First-principles data

GGA-PBEsol run on Ti2AgAl5 (P2) finished: average nearest-neighbor distance at the 12-coordinate Ag site = 2.828 angstrom